First-principles data

Tl2SnH5F (space group I4mm) by DFT (PBEsol) -> formation energy -0.1 eV per atom
Ba2BiInS5 (space group Cmc21) by GAM (remark: doubtful: it includes the strain energy of another functional's geometry) -> formation energy -1.1 eV per atom
BaPt3Cu2 (space group P6/mmm) by DFT (PBEsol) -> formation energy -0.5 eV per atom
V4WC4P (space group R-3m) by optB86b-vdW -> formation energy -0.4 eV per atom
Sc4Ru3Pd (space group I4/mmm) by HSE06 hybrid DFT (remark: doubtful: it includes the strain energy of another functional's geometry) -> formation energy -0.9 eV per atom
Sr2ZnO2I2 (space group C2/m) by DFT (PBEsol) -> formation energy -2.1 eV per atom
Y3NbO7 (space group Pnma) by mBEEF (remark: doubtful: it includes the strain energy of another functional's geometry) -> formation energy -3.7 eV per atom
TaRuCu4 (space group F-43m) by r2SCAN meta-GGA -> formation energy 0.0 eV per atom
Cr3W6Mo2 (space group C2/m) by rVV10 (remark: doubtful: it includes the strain energy of another functional's geometry) -> formation energy 0.1 eV per atom
Ge2H6O2S (space group Cmcm) by r2SCAN+D3(BJ) -> formation energy -0.2 eV per atom
KLiZn3O4 (space group Cm) by PBEsol+D3 (remark: doubtful: it includes the strain energy of another functional's geometry) -> formation energy -1.7 eV per atom
Cs2SeS2 (space group Cmc21) by DFT (PBEsol) -> formation energy -0.9 eV per atom
Y2Nb2CSi2 (space group C2/m) by OFR2 (remark: doubtful: it includes the strain energy of another functional's geometry) -> formation energy -0.7 eV per atom
Zr4Ti2MoBi (space group Amm2) by r2SCAN+SOC -> formation energy 0.0 eV per atom
Mo2STe3 (space group P-6m2), P3m1 ordering, 12% unlike pairs by rev-vdW-DF2 -> formation energy -0.4 eV per atom
ScTa2Sn4 (space group I4/mmm) by r2SCAN+D3(BJ)-ATM -> formation energy 0.1 eV per atom
Ni3Rh3Al2 (space group Pmmm) by HSE06 hybrid DFT (remark: doubtful) -> formation energy -0.7 eV per atom
Pb4Hg4Se2Te3S3 (space group Pm) by vdW-DF3-opt1 (remark: doubtful: it includes the strain energy of another functional's geometry) -> formation energy -0.3 eV per atom
CaCuCl6 (space group R-3) by GAM (remark: doubtful: it includes the strain energy of another functional's geometry) -> formation energy -0.8 eV per atom
Ca4Cu8PbGeAs6 (space group I-42m) by OFR2 (remark: doubtful: it includes the strain energy of another functional's geometry) -> formation energy -0.5 eV per atom
LaPdPb2 (space group Cmcm) by DFT (PBEsol) -> formation energy -0.5 eV per atom
Fe3Co4Pt3 (space group P3m1) by vdW-DF2 -> formation energy 0.1 eV per atom
Mg6TiO8 (space group Fm-3m) by r2SCAN+rVV10 -> formation energy -3.1 eV per atom
MgPbMn2Te4 (space group R3m) by DFT (PBEsol) (remark: not the ground state) -> formation energy -0.1 eV per atom